First-principles data

## Hf2ZrS2Se4 (Cm), sheet, 1 layer
hybrid DFT (HSE06) results
ionization energy: 6.30 eV